At the r²SCAN level, TiNbCrMnNi [P4/nmm] shows an E_f of -0.1 eV/atom.
According to r2SCAN+rVV10, Mg2HgCdTe4 [R3m] has a V/N of 34 Å3/atom.
According to r²SCAN, hexagonal KPd2Cu3 [P6/mmm, #191] has an E_f of 0.1 eV/atom.
At the r2SCAN+rVV10 level, monoclinic NiZrSe5 [P21/m, #11] shows a net magnetic moment μ of 0.0 μB per atom.
At the r2SCAN+rVV10 level, monoclinic Bi3InTe6 [P21/m, #11] shows an E_f of -0.3 eV/atom.
According to r²SCAN, monoclinic GeSi2O6 [C2, #5] has a V/N of 13 Å3/atom.
According to r²SCAN, monoclinic InRuO4 [P21/c, #14] has a bulk elastic modulus of 200 GPa.
According to r2SCAN+rVV10, monoclinic Ti2O3(SO4) [C2, #5] has a crystal density of 3.67 g/cc, a formation energy with respect to competing phases of 17 meV atom⁻¹ and a cohesive energy of 5.87 eV/atom.
At the r²SCAN level, rhombohedral Na5PI2 [R-3m, #166] shows a V/N of 32 Å3/atom.
At the r²SCAN level, orthorhombic Nb2MnCoSi2 [Pmc21, #26] shows a shear elastic modulus of 117 GPa and a modulus of elasticity of 293 GPa.
At the r2SCAN+U level, monoclinic TiGeMoO6 [Pc, #7] (remark: the magnetic order is undecided) shows a maximum on-site magnetic moment of 1.11 μB, a μ0M of 0.25 T and a magnetic energy difference ΔE = E_other − EFM (lowest-energy other order) of 0.0 meV per magnetic atom.
At the r²SCAN level, CaZn2CoTe4 [Pmn21] shows a V/N of 29 Å3/atom.
At the r2SCAN+rVV10 level, CuAsF5 [C2/c] shows a crystal density of 4.25 g/cc, a formation energy with respect to competing phases of 59 meV atom⁻¹ and a cohesive energy of 3.71 eV/atom.
According to r²SCAN, a (11-20)-oriented surface of rhombohedral TaMn2Fe6 [R-3, #148] has a surface energy γ of 2.5 J m-2.
At the HSE level, hexagonal BaFe2O4 [P6322, #182] shows a net magnetic moment μ of 0.0 μB per atom.
At the r²SCAN level, triclinic Cu3ScO3 [P-1, #2] shows a V/N of 13 Å3/atom.